PBE0-D3(BJ)//ωB97X-D3(BJ) run on the gas-phase dissociative ionization e⁻ + FeH2 → FeH + H⁺ + 2 e⁻ (remark: not checked against measurements) finished: thermochemical reaction threshold ΔE(0 K) = 16.40 eV
r2SCAN-D4//ωB97X-D3(BJ) run on gas-phase ion-pair formation e⁻ + Ru(PhEt)(cod) → Ru(PhEt)⁻ + cod⁺ + e⁻, PhEt: ethylbenzene, cod: 1,5-cyclooctadiene (remark: not checked against measurements) finished: thermochemical reaction threshold ΔE(0 K) = 11.49 eV
ωB97M-V//ωB97X-D3(BJ) run on the gas-phase dissociative ionization e⁻ + WCl5(OiPr) → WCl4(OiPr) + Cl⁺ + 2 e⁻ (remark: not checked against measurements) finished: thermochemical reaction threshold ΔE(0 K) = 15.04 eV
r2SCAN-D4//ωB97X-D3(BJ) run on gas-phase dissociative electron attachment e⁻ + Ru(cod)(CO)3 → Ru(CO)3⁻ + cod, cod: 1,5-cyclooctadiene (remark: not checked against measurements) finished: thermochemical reaction threshold ΔE(0 K) = 0.52 eV